First-principles data

(0001) surface of β-Si$_3$N$_4$ with 6.0 OH and 6.0 NH groups per square nanometre, reaction N-H* + Ru(dmpd)2 → N-Ru(dmpd)* + Hdmpd (Ru(dmpd)2 = bis(2,4-dimethylpentadienyl)ruthenium), 1.50 nm² cell, gas at 10 Pa / transition-state theory on ωB97M-V//r2SCAN+rVV10 (remark: r2SCAN+rVV10 missed its lab check on sticking probabilities; a higher saddle may lie on the way; the slab has a lower form; with estimated vibrations) / log10 of the rate constant of the reaction from the adsorbed state in s⁻¹ (250 °C): -10.2
sapphire (alumina), Hf-for-Al substitution, charge 0, spin 1/2, about C3 symmetry, nucleus: Al with 6 O at 1.86 to 2.00 Å, 2.78 Å from the atom with the most spin / r2SCAN on HSE06 geometries (remark: the isotropic part lacks core polarization) / isotropic ²⁷Al hyperfine coupling a: -5.05 MHz / axial ²⁷Al hyperfine coupling b (A∥ = a + 2b): 1.14 MHz
fragmentation of adsorbed Al(C$_2$H$_5$)$_2$(CH$_3$O) into Al(C$_2$H$_5$)$_2$ and CH$_3$O adspecies on Al-terminated Al$_3$Ta(110) / harmonic transition-state theory on RPBE//rev-vdW-DF2 / log10 of the forward rate constant in s⁻¹ (200 °C): 8.2 / log10 of the forward rate constant in s⁻¹ (300 °C): 9.0 / log10 of the forward rate constant in s⁻¹ (400 °C): 9.5 / log10 of the backward rate constant in s⁻¹ (300 °C, per site at unit coverages): 10.9 / log10 of the reaction probability per collision from the gas (300 °C): -3.3
(001) superlattice composed of the perovskites SrTiO$_3$ and LaAlO$_3$, 1 and 1 cation planes in turn, stress-free, space group P4bm, pseudocubic axes a ≤ b / r2SCAN+rVV10 (remark: this method missed its lab check; omits the quantum motion that keeps real SrTiO3 non-polar) / soft-mode frequency along a: 125 cm-1 / soft-mode frequency along b: 125 cm-1 / soft-mode frequency along c: 184 cm-1 / soft-mode share of the ionic permittivity along a: 0.10 / soft-mode share of the ionic permittivity along b: 0.10 / soft-mode share of the ionic permittivity along c: 0.15
SiHI$_2$* → SiHI* + I* on the Si-terminated Mo$_3$Si(110) surface / harmonic transition-state theory on optB88-vdW//rev-vdW-DF2 (remark: the same calculation in rev-vdW-DF2 missed its lab check on barriers) / log10 of the forward rate constant in s⁻¹ (200 °C): 10.6 / log10 of the forward rate constant in s⁻¹ (300 °C): 11.0 / log10 of the forward rate constant in s⁻¹ (400 °C): 11.3 / log10 of the backward rate constant in s⁻¹ (300 °C, per site at unit coverages): 10.6
reaction RhF$_2$(OH)(g) + e⁻ → RhF(OH)⁻(g) + F(g) / CCSD(T)//ωB97X-D3(BJ) (remark: not checked against measurements) / thermochemical threshold energy at 0 K: 0.65 eV
adsorbed SiH$_2$Cl$_2$ on Mo(111) / detailed balance with unit sticking on r2SCAN+rVV10//rev-vdW-DF2 (remark: the same calculation in rev-vdW-DF2 missed its lab check on binding energies; some starts fell apart, so it may be short-lived) / log10 of the desorption rate constant in s⁻¹ (200 °C): -7.4 / log10 of the desorption rate constant in s⁻¹ (300 °C): -3.2 / log10 of the desorption rate constant in s⁻¹ (400 °C): -0.4
titanium monosilicide in Pnma, No. 62, Ti randomly substituted for Si, 6.2 per 100 lattice sites, or 12% of the Si sites / r2SCAN on PBEsol geometries (remark: run without spin, though such a defect may be magnetic) / density of states at the Fermi level: 0.58 states/(eV atom)
sinoite (disilicon dinitride oxide), Al-for-Si substitution, charge +1, spin 1, about C1 symmetry, nucleus: Si with 1 O at 1.60 Å and 3 N at 1.70 to 1.77 Å, 1.77 Å from the atom with the most spin, mean of 2 alike / r2SCAN on HSE06 geometries (remark: the isotropic part lacks core polarization) / isotropic ²⁹Si hyperfine coupling a: 11.0 MHz / axial ²⁹Si hyperfine coupling b (A∥ = a + 2b): -0.16 MHz
loss of one H atom from adsorbed SiHCH3 to the surface, forming SiCH3* and H*, on Si-terminated NiSi2(111) / harmonic transition-state theory on r2SCAN+rVV10//rev-vdW-DF2 (remark: the same calculation in rev-vdW-DF2 missed its lab check on barriers) / log10 of the forward rate constant in s⁻¹ (200 °C): 8.8 / log10 of the forward rate constant in s⁻¹ (300 °C): 9.5 / log10 of the forward rate constant in s⁻¹ (400 °C): 10.0 / log10 of the backward rate constant in s⁻¹ (300 °C, per site at unit coverages): 8.7
the gas-phase reaction ZnCl(OMe) → ZnHCl + HCHO / transition-state theory on PBE0-D3(BJ) (remark: not checked against measurements) / log10 of the high-pressure rate constant in s⁻¹ (200 °C): -4.3 / log10 of the high-pressure rate constant in s⁻¹ (300 °C): -1.2 / log10 of the high-pressure rate constant in s⁻¹ (400 °C): 0.9
indium zinc oxide (amorphous, 1 In per 2 Zn), Zn atom (bonded to 5 O; to 4 O without the defect; 3.97 Å from the defect) at interstitial H (charge -1; as a hydroxyl; nearest metals Zn at 2.4 Å, In at 2.4 Å, In at 2.8 Å, Zn at 3.0 Å and In at 3.0 Å) / r2SCAN (remark: not checked against measurements; a learned potential made the glass; it may ionize in a larger cell; metals trap two of the electrons, and in HSE06 such forms are almost never as stable as charge +1; without the cell's charged background, about 0.2 eV higher per unit of positive charge; with the core hole its sign may differ) / initial-state Zn 1s binding-energy shift (relative to its element's mean in the defect-free film): 0.04 eV / initial-state Zn 1s binding-energy shift (relative to the same atom without the defect): -0.01 eV
the gas-phase ligand exchange MoF6 + Al(N(CH3)2)3 → Mo(N(CH3)2)F5 + Al(N(CH3)2)2F / PW6B95-D3(BJ)//ωB97X-D3(BJ) (remark: not checked against measurements) / reaction enthalpy at 298 K: -125.4 kJ/mol
gaseous [ZnH(SH)]2 / PBE0-D3(BJ) / Zn-H distance (centre to ligand): 1.529 Å / Zn-S distance (centre to ligand): 2.361 Å / intrinsic atomic orbital charge on the central Zn: 1.15 e / Bader charge on the central Zn: 0.83 e / distance between the two central atoms: 3.013 Å
the second transition state in the aqueous cleavage of the Si-Cl bond of SiH2(SiH3)-Cl (a cluster model of silicon after a halogen's etch) by water (helped by HF), 3 further explicit waters, etchant at 1 mol/L, associative path; at this point: Si-Cl breaks and H transfer / B3LYP-D4/C-PCM / Si-Cl distance (bond to the leaving group): 2.690 Å / magnitude of the imaginary frequency: 496 cm-1
gaseous BF3(NMe3) / PBE0-D3(BJ) / B-F distance (centre to ligand): 1.374 Å / B-N distance (centre to ligand): 1.667 Å / intrinsic atomic orbital charge on the central B: 0.86 e / Bader charge on the central B: 2.44 e